Calculations on MgCaGe<sub>2</sub>S<sub>6</sub> (space group C2/c) with r2SCAN yield an average Ca Bader charge of 1.54 e, an average Mg Bader charge of 1.71 e, an average Ge Bader charge of 1.46 e and an average S Bader charge of -1.03 e. With r²SCAN+rVV10, we obtain for C7H8MnO7 (space group P3221) a V/N of 10.9 Å3/atom. With r²SCAN+rVV10, we obtain for OsCe<sub>3</sub>I<sub>3</sub> (space group P2<sub>1</sub>/m) a theoretical E<sub>g</sub> of 0.19 eV. Calculations on ScP<sub>2</sub>S<sub>6</sub> (space group R3) with r²SCAN+rVV10 yield a V/N of 22.6 Å3/atom. Calculations on Ru2NbSn (space group I4/mmm) with r2SCAN yield a real part ε<sub>1</sub> of the complex permittivity for 633 nm light of 28 and an imaginary part of the dielectric function at 633 nm of 23. Calculations on Zn<sub>8</sub>MgCa<sub>3</sub> (space group R3m) with r2SCAN yield an electric field gradient V<sub>zz</sub> at Mg of -0.12 ×10²¹ V/m², a η of the EFG at Mg of 0.00, a size of the Mg NMR quadrupolar coupling C<sub>Q</sub> of 0.573 MHz and a highest ν<sub>NQR</sub>(Mg) of 0.172 MHz. With r2SCAN, we obtain for RhNi<sub>7</sub>Co<sub>4</sub> (space group P-1) a net magnetic moment μ of 1.12 μB/atom. Calculations on Sr4Hf3IrO12 (space group P-1) with r2SCAN yield a plasma frequency ω<sub>p</sub> of 0.40 eV, an RMS Fermi velocity of 1.00 ×10⁵ m/s, a resistivity–mean free path product (ρλ) of 340 ×10⁻¹⁶ Ω m², a lowest Drude plasma frequency of 0.29 eV, a maximum plasma frequency of 0.47 eV and a product of bulk resistivity and mean free path (ρ<sub>0λ</sub>) along the optimal axis of 252 ×10⁻¹⁶ Ω m². Calculations on CuPt<sub>2</sub>Ca<sub>2</sub> (space group Immm) with r2SCAN yield a CIE L* of 71, a CIELAB a* of 1, a colour coordinate b* of 1 and a chroma (C*<sub>ab</sub>) of 1. Calculations on Sc4CuC2Bi (space group P-6m2) with r2SCAN yield a density of states at the Fermi level of 0.35 per eV per atom. Calculations on Zn<sub>7</sub>Ni<sub>4</sub>Y<sub>3</sub> (space group C2/m) with r2SCAN yield a ΔH<sub>f</sub> of -0.38 eV per atom. With r2SCAN, we obtain for Sc4AgZn3 (space group P4/mmm) an absorption cross section per unit volume of a small sphere in water from 400 to 700 nm of 20 μm²/μm³ and an absorption cross section per unit volume of a small sphere in water from 700 to 1350 nm of 8.1 μm²/μm³.